Simulation summary

With PBE, we obtain for Cs2NaI3 (space group P-3m1, No. 164) an orientationally averaged effective hole mass (harmonic average) of 1.189 m0, a shear modulus (VRH average) of 4.29 GPa, a polycrystalline Young's modulus (Hill) of 11.30 GPa, a second-order elastic constant C11 of 13.45 GPa and a second-order elastic constant C12 of 7.88 GPa. With PBEsol, we obtain for BiF3 (space group Pnma) (remark: doubtful) an orientationally averaged effective hole mass (harmonic average) of 2.721 m0.